Simulation summary

Formula, System, Method, Remark, Net s spin on the atom (in its PAW sphere) [electrons]
amorphous InGaZnO4 of low density (5.24 g/cm³), "H atom (neighbours Zn at 1.69 Å (which has 4 O), In at 2.18 Å (5 O); nearest O at 2.27 and 2.44 Å) with the most spin in its sphere at interstitial H (charge 0; as H on metal; nearest metals Zn at 1.7 Å, In at 2.2 Å, Zn at 2.5 Å, Ga at 2.8 Å and In at 3.1 Å)", DFT (r2SCAN), a learned potential made the glass; the structure isn't a minimum in HSE06; this form is never the stable one in HSE06, 0.183